Calculated properties

According to r2SCAN+rVV10, B2 F2 Pb1 S3 (No. 157) has a volume of 16.6 Å³ per atom.